Calculated properties

GGA-PBEsol gives Mg2CdSnZn4O8 (P1) (remark: doubtful) an electron effective mass of 0.70 m_0.
GGA-PBEsol gives LaLu2O6Y (Pm) an electron effective mass of 0.60 m_0.
PBEsol+D3(BJ) predicts that a 2D slab of In2SeTe (R3m) (2 layers) has an electron effective mass of 0.14 m_0.
r2SCAN+D3(BJ) gives a sheet of Hf2Sn2S3Se5 (Cm) (2 layers) an electron effective mass of 0.63 m_0.
r2SCAN+D3(BJ) predicts that Br4Hf2N4TiZr (Fmm2) (remark: doubtful) has an electron effective mass of 0.56 m_0.
PBE+U gives BaCaCu4O4 (I-4m2) an electron effective mass of 0.66 m_0.
LDA (VWN) gives a sheet of 2H-WSSe (P63mc) (1 layer) (remark: doubtful) an electron effective mass of 0.68 m_0.
r²SCAN predicts that Hf2MgO5 (Cmcm) (remark: doubtful) has an electron effective mass of 0.51 m_0.
GGA-PBE gives Al2As6B3Ga (Cm) an electron effective mass of 0.27 m_0.
GGA-PBE gives CaHf2O6Sr (I-42m) an electron effective mass of 0.82 m_0.
r2SCAN+D3(BJ) gives S3Se2TeW3 (Cm) an electron effective mass of 0.62 m_0.
revPBE predicts that Al3As2P (I-4m2) (remark: doubtful) has an electron effective mass of 0.33 m_0.
r2SCAN+rVV10 predicts that Cd2Mg4O7Zn (Cm) has an electron effective mass of 0.28 m_0.
rev-vdW-DF2 predicts that BiGeSbTe4 (R3m) has an electron effective mass of 0.10 m_0.
non-SCC DFTB+LJ (tight binding) gives a 2D slab of 3R-MoS2 (4 layers) an electron effective mass of 0.60 m_0.
PBE+D3(BJ) predicts that Al3As3GaSb (Cm) has an electron effective mass of 0.28 m_0.
r²SCAN gives AlGa2InSb4 (P-42m) an electron effective mass of 0.04 m_0.
MS2 predicts that a 2D slab of HgI4Mg (P21/m) (1 layer) has an electron effective mass of 0.50 m_0.
PW91 predicts that Al2Ga2N3P (I-42m) has an electron effective mass of 0.18 m_0.
LDA predicts that AlGa3N4 (Cm) has an electron effective mass of 0.21 m_0.
GGA-PBE predicts that O4TaY (P21) has an electron effective mass of 1.59 m_0.
LDA predicts that AsGa3NP (P21) has an electron effective mass of 0.11 m_0.
SCAN gives a sheet of SnGeSe4 an electron effective mass of 0.37 m_0.
LDA gives CdHgMgZnSe4 (Aem2) an electron effective mass of 0.06 m_0.
GGA-PBE predicts that Ge2S3Se (C2) has an electron effective mass of 0.71 m_0.
rev-vdW-DF2 predicts that a sheet of MoSSe (Cm) (2 layers) has an electron effective mass of 0.63 m_0.
GGA-PBE predicts that Ga3In2N6Sc (Cm) has an electron effective mass of 0.14 m_0.
GGA-PBEsol gives Li2O4Se (Cmcm) an electron effective mass of 0.72 m_0.
LDA predicts that BiFeO6SbSc (R3) has an electron effective mass of 2.94 m_0.
GGA-PBEsol gives Al6As3P2Sb (Cm) (remark: doubtful) an electron effective mass of 0.31 m_0.
rev-vdW-DF2 predicts that a sheet of Ga2TeSe (P63mc) (3 layers) has an electron effective mass of 0.13 m_0.
GGA-PBEsol gives C10GeSi8Sn (Pm) an electron effective mass of 0.33 m_0.